First-principles data

DFT-r2SCAN gives B1 chromium nitride(210) surface (top layer CrN, then CrN, from the bulk band edges) an E$_{vac}$ − E$_{CBM}$ of 3.91 eV.